Simulation summary

Q: What does DD-RSH-CAM give for Pt(Hf) in Hf1 O4 Zr1 [Cmmm]?
A: The d_min(Pt–O), q = -2 is 2.19 angstrom, the Pt off-site displacement, q = -2 is 0.00 angstrom, the d_min(Pt–O), q = -4 is 1.96 angstrom and the Pt off-site displacement, q = -4 is 1.32 angstrom.

Q: What does DD-RSH-CAM give for Pt(Mg) in Mg1 O2 Zn1 [Pmc2₁] (atomically ordered alloy)?
A: The d_min(Pt–O), q = +3 is 1.87 angstrom, the Pt off-site displacement, q = +3 is 0.33 angstrom, the d_min(Pt–O), q = +2 is 1.99 angstrom, the Pt off-site displacement, q = +2 is 0.29 angstrom, the d_min(Pt–O), q = +1 is 2.05 angstrom and the Pt off-site displacement, q = +1 is 0.01 angstrom.

Task: estimate the DD-RSH-CAM result for Pt on Li's site in ferroelectric LiNbO3 [R3c] (remark: this charge state isn't settled).
Answer: d_min(Pt–O), q = +1 2.02 angstrom, Pt off-site displacement, q = +1 0.24 angstrom, d_min(Pt–O), q = -1 1.98 angstrom, Pt off-site displacement, q = -1 0.88 angstrom, d_min(Pt–O), q = -2 1.98 angstrom and Pt off-site displacement, q = -2 0.88 angstrom

Task: estimate the r2SCAN meta-GGA result for Pt(Zr) in O6 Pb2 Ti1 Zr1 [R3m] (remark: this charge state isn't settled).
Answer: d_min(Pt–O), q = +5 1.92 angstrom and Pt off-site displacement, q = +5 0.24 angstrom

Q: What does DD-RSH-CAM give for interstitial Pt in rhombohedral YOF [R-3m]?
A: The d_min(Pt–O), q = +4 is 2.02 angstrom, the d_min(Pt–O), q = +2 is 2.04 angstrom and the d_min(Pt–O), q = 0 is 2.05 angstrom.

Task: estimate the r2SCAN meta-GGA result for Ptᵢ in Dy2 O3 [Ia3̄].
Answer: d_min(Pt–O), q = +4 2.07 angstrom, d_min(Pt–O), q = 0 1.97 angstrom and d_min(Pt–Dy), q = -2 2.53 angstrom

Task: estimate the HSE06 hybrid DFT result for Pt(Ba) in tetragonal BaTiO₃ (remark: the perfect host is probably unstable at 0 K).
Answer: d_min(Pt–O), q = 0 2.02 angstrom and Pt off-site displacement, q = 0 1.60 angstrom

Q: What does HSE06 hybrid DFT give for Pt(Mg) in MgAl₂O₄ spinel?
A: The d_min(Pt–O), q = 0 is 2.03 angstrom, the Pt off-site displacement, q = 0 is 0.18 angstrom, the d_min(Pt–O), q = -1 is 1.97 angstrom, the Pt off-site displacement, q = -1 is 0.53 angstrom, the d_min(Pt–O), q = -2 is 1.92 angstrom and the Pt off-site displacement, q = -2 is 0.81 angstrom.